Simulation summary

[LDA] Ge7Sb in R3m: E_f = 0.3 eV/atom
[r²SCAN] Sr3Fe2PbO9 in P-3m1: E_f = -2.1 eV/atom